Rb2UO2F4 in #12; DFT (r2SCAN); mean Rb Bader volume: 25.3 Å³; mean U Bader volume: 14.7 Å³; mean O Bader volume: 16.9 Å³; mean F Bader volume: 16.0 Å³
CeAu2In in Fm-3m; DFT (r2SCAN) (remark: metallic, and in good metals electrons carry most of the heat); K/G: 4.98; longitudinal acoustic velocity: 3.01 km/s; speed of sound (transverse waves): 1.20 km/s; average sound velocity: 1.36 km/s; Debye temp.: 143 K; κL,min: 0.38 W/(m·K)
TaZnAl in Amm2; DFT (r2SCAN); interband part of Im ε(ω) at a photon energy of 3 eV: 16; interband part of Im ε(ω) at a photon energy of 5 eV: 11
FeTiO4 in #119; r2SCAN+U; mean Fe Bader volume: 6.9 Å³; mean Ti Bader volume: 6.9 Å³; mean O Bader volume: 13.4 Å³
SrIn2CrF8 in P-1; r2SCAN+U; average net Bader charge per Sr atom: 1.73 e; average net Bader charge per In atom: 1.54 e; average net Bader charge per Cr atom: 1.56 e; average net Bader charge per F atom: -0.80 e
BaPt2Si in Pnma; DFT (r2SCAN); Ba 5d partial density of states at the Fermi level per eV per Ba atom: 0.26; Pt 5d partial density of states at the Fermi level per eV per Pt atom: 0.15; Si 3p partial density of states at the Fermi level per eV per Si atom: 0.30
C6H12N4O6 in #14; r2SCAN+rVV10; mean C Bader volume: 6.6 Å³; mean H Bader volume: 3.3 Å³; mean O Bader volume: 16.0 Å³; mean N Bader volume: 18.0 Å³
TlZn(SO4)Cl in #14; DFT (r2SCAN); effective mass of holes at an angle of 6° to [101]: 2.6 m0; effective hole mass parallel to b: 4.8 m0; effective mass of holes at an angle of 13° to [10−1]: 7.6 m0
K2AgP in #63; r2SCAN+rVV10; mean K Bader volume: 22.2 Å³; mean Ag Bader volume: 28.8 Å³; mean P Bader volume: 36.6 Å³
Y2Zn in #62; DFT (r2SCAN); Fermi-level density of states: 0.32 per eV per atom
Ca2AsP in P-6m2; r2SCAN+rVV10; valence-band hole effective mass within the ab plane: 0.64 m0; mh* along c: 0.43 m0
Rh4IrPt3 in C2/m; DFT (r2SCAN); shear modulus of elasticity: 140 GPa; E: 362 GPa; Poisson coefficient: 0.29; density: 17.2 g cm⁻³; bulk modulus: 291 GPa; AU: 0.20